DFT results

Compound  Space group  Method  Remark  Result
Ni3Co3O8  Pmm2, No. 25  r2SCAN+U  -  largest atomic moment 2.87 μB; magnetisation 0.08 T; size of the spin polarisation at Fermi level 100 %; lead of parallel spins over the best other order -75.5 meV per magnetic atom
MnCr4VS8  Pm, No. 6  r2SCAN meta-GGA  -  volume 17.1 Å³ per atom
NaSrBi  F-43m  HSE06 hybrid DFT  -  calculated least direct gap 1.51 eV
silver selenide (Ag2Se)  P-4m2, No. 115  DFT (PBE)  -  magnetic moment 0.00 μB per atom
Sc3Ir5Ga2  R-3m, No. 166  DFT (PBE)  -  magnetic moment 0.00 μB per atom
Ta2Ni9Zn  P-3m1, No. 164  r2SCAN meta-GGA  -  formation energy -0.28 eV per atom
Ba2OI2  Ibam  r2SCAN meta-GGA  -  calculated least direct gap 3.57 eV
SrRhAs  P213, No. 198  r2SCAN meta-GGA  -  formation energy -1.00 eV per atom
LiGa2BrCl6  Cc, No. 9  r2SCAN+rVV10  -  calculated band gap 4.68 eV
Cs2CuInCl6  Fm-3m  HSE06 with spin-orbit coupling  -  calculated band gap 1.22 eV
NpSe3  Pm-3n, No. 223  r2SCAN+rVV10  -  density 9.49 g/cm³; energy above competing phases 48 meV/atom; cohesive energy 4.46 eV/atom; states at Fermi level 0.22 per eV per atom
RbAuTe  P63/mmc, No. 194  r2SCAN+rVV10  -  formation energy -0.74 eV per atom
BiCuP2Se6  P-31c, No. 163  r2SCAN+rVV10  -  magnetic moment 0.00 μB per atom
LiNiMn3F12  Fdd2, No. 43  r2SCAN+U  the magnetic order is undecided  magnetic moment 0.82 μB per atom
LiCaN  F-43m, No. 216  r2SCANh  -  volume 13.9 Å³ per atom
Mn2NiSn6  I4/m, No. 87  r2SCAN meta-GGA  -  density 8.05 g/cm³; energy above competing phases 89 meV/atom; cohesive energy 3.40 eV/atom; states at Fermi level 0.49 per eV per atom